{"formula": "NbCu3Sr2O6", "sg": "P6_3/mcm", "case": "(21-30) facet", "xc": "r²SCAN", "surface formation energy [J/m²]": 0.69}
{"formula": "TaAg3Te2Se2", "sg": "F-43m", "case": "(100) facet", "xc": "r2SCAN+rVV10", "remark": "may be polar", "surface formation energy [J/m²]": 0.51}
{"formula": "PtBi2O4", "sg": "P4/ncc", "case": "(100) facet", "xc": "r²SCAN", "surface formation energy [J/m²]": 0.54}
{"formula": "Ga4BaO7", "sg": "P6_3/m", "case": "(11-20) facet", "xc": "r²SCAN", "surface formation energy [J/m²]": 1.17}
{"formula": "InCu2BS4", "sg": "I-4", "case": "(101) facet", "xc": "r²SCAN", "surface formation energy [J/m²]": 0.38}
{"formula": "AlGaHfSi", "sg": "I-4m2", "case": "(111) facet", "xc": "r²SCAN", "surface formation energy [J/m²]": 1.31}
{"formula": "YCsTe4", "sg": "P4/nmm", "case": "(113) facet", "xc": "r2SCAN+rVV10", "surface formation energy [J/m²]": 0.35}
{"formula": "Sc3ZrSi3Bi", "sg": "Cmcm", "case": "(010) surface", "xc": "r2SCAN+rVV10", "surface formation energy [J/m²]": 0.32}
{"formula": "Sn2Bi2S5", "sg": "Pnma", "case": "(201) facet", "xc": "r²SCAN", "remark": "may be polar", "surface formation energy [J/m²]": 0.21}
{"formula": "Hg2Pd6B", "sg": "Fm-3m", "case": "(111) facet", "xc": "r²SCAN", "surface formation energy [J/m²]": 1.15}
{"formula": "Co2Hf", "sg": "P6_3/mmc", "case": "(11-21) facet", "xc": "r²SCAN", "surface formation energy [J/m²]": 2.53}
{"formula": "WTaInTlO6", "sg": "Imma", "case": "(213) facet", "xc": "r²SCAN", "surface formation energy [J/m²]": 0.79}
{"formula": "GaZn3Mg8Se12", "sg": "Cm", "case": "(30-1) facet", "xc": "r²SCAN", "surface formation energy [J/m²]": 0.47}
{"formula": "HgBaS2", "sg": "I4/mcm", "case": "(001) facet", "xc": "r2SCAN+rVV10", "surface formation energy [J/m²]": 0.52}
{"formula": "W2Cu3K3S7", "sg": "P2_1", "case": "(100) facet", "xc": "r²SCAN", "surface formation energy [J/m²]": 0.04}
{"formula": "ZrSc2S4", "sg": "I4/mmm", "case": "(100) facet", "xc": "r²SCAN", "surface formation energy [J/m²]": 0.58}